First-principles data

With ωB97X-D3(BJ), we obtain for the bimolecular oxidative-addition reaction between CuCl(g) and SiH2Cl2(g) producing Cu(SiH2Cl)Cl2(g) (remark: a species has a lower, rearranged form; an atom bridges the metal and another atom in the product; the path may end in a higher isomer of the product; a species is a high-lying triplet, not what would really form) a Hirshfeld charge on Cu in the product of 0.56 e.